Computed values

Crystal; Symmetry; Theory; Remark; Result
CoRuGaAl; F-43m, cubic; DFT-r2SCAN; -; "number of electrons in occupied 3d states per Co atom 8.0; occupied Co 3d band centre relative to E_F -1.58 eV; number of electrons in occupied 4d states per Ru atom 7.7; occupied Ru 4d band centre relative to E_F -2.40 eV; number of electrons in occupied 4s states per Ga atom 1.0; occupied Ga 4s band centre relative to E_F -7.75 eV"
Zr2TiNi3PdAs4; Pm, monoclinic; DFT-r2SCAN; metallic, and in good metals electrons carry most of the heat; "Pugh ratio (K/G) 2.05; longitudinal acoustic velocity 5.55 km s⁻¹; transverse acoustic velocity 3.01 km s⁻¹; Debye velocity 3.36 km s⁻¹; θ_Debye 397 K; κ_ph,min 1.0 W/(m·K)"